DFT results

- Co4GeB [#62]: r2SCAN B 2p orbital occupancy per atom 2.8, occupied B 2p band centre relative to EF -4.86 eV
- manganese iron fluoride MnFe2F8 [#121]: r²SCAN+U incompressibility 108 GPa
- Na5P3O10·6H2O [#2]: r²SCAN+rVV10 incompressibility 38 GPa
- PdBaSeO6 [#149]: r2SCAN Ba 5p orbital occupancy per atom 5.9, occupied Ba 5p band center relative to the valence band maximum -10.57 eV, Pd 4d orbital occupancy per atom 7.9, occupied Pd 4d band center relative to the valence band maximum -3.56 eV, Se 4p orbital occupancy per atom 1.4, occupied Se 4p band center relative to the valence band maximum -6.47 eV
- Lu3CmS6 [#11]: r2SCAN Lu 5d orbital occupancy per atom 1.8, Lu 4f orbital occupancy per atom 14, occupied Lu 4f band center relative to the valence band maximum -4.16 eV, Cm 6d electron count per atom (filled states) 1.8, Cm 5f electron count per atom (filled states) 7.1, occupied Cm 5f band center relative to the VBM -2.77 eV
- Au2BaTe2S6 [#2]: r²SCAN+rVV10 mh at 22° to [100] 0.97 mₑ, hole effective mass mh* at 8° to the [11−1] axis 1.7 mₑ, hole effective mass mh* at 17° to the [011] axis 2.2 mₑ
- yttrium chromium oxide YCr2O6 [#162]: r²SCAN+U mean Bader atomic volume of yttrium 12.7 Å^3, mean Bader atomic volume of chromium 6.4 Å^3, mean Bader atomic volume of oxygen 12.7 Å^3
- Ba3AsN [#194]: r²SCAN+rVV10 electron effective mass m* 0.42 mₑ